Simulation summary

## 4H-SiC, substitutional Pd on the C site, 4H phase, defect on the C h site, charge state +2, without free-carrier scattering, orientationally averaged
PBEsol (partly with r2SCAN force constants) + T-matrix and Boltzmann transport results
remark: the same calculation in r2SCAN missed its lab check on dopants that give free carriers; the defect's scattering is probably a little low; rough, as it's largely extrapolated to long waves; from a small supercell, whose images affect the defect strongly
lattice thermal conductivity at 300 K (1e21 defects/cm³): 36.0 W/(m K)